Calculated properties

Q: What does PBEsol on HSE06 geometries give for the Zr(Al)-Be(Al) complex in wurtzite aluminium nitride [P6₃mc] (charge +1, spin 1/2, about C1 symmetry, nucleus: Al with 4 N at 1.87 to 1.90 Å, 1.89 Å from the atom with the most spin, the lower in isotropic coupling's size of 2 such) (remark: the isotropic part lacks core polarization)?
A: The ²⁷Al isotropic hyperfine coupling constant is -21.2 MHz and the b(²⁷Al) = (A_∥ − A_iso)/2 is 0.76 MHz.